Simulation summary

Within LAK, ThTi2O6 in C2/m (+1% uniaxial strain along [001]) is found to have a calculated Eg (direct) of 3.895 eV.